DFT results

| formula | space group | functional | absorption of a small sphere in water (400 to 700 nm) [μm²/μm³] | absorption of a small sphere in water (700 to 1350 nm) [μm²/μm³] |
|---|---|---|---|---|
| La2MgGe2 | P4/mbm, No. 127 | r2SCAN | 12 | 3.6 |
| Y4TeSe2S | P2/m, No. 10 | r2SCAN | 38 | 6.9 |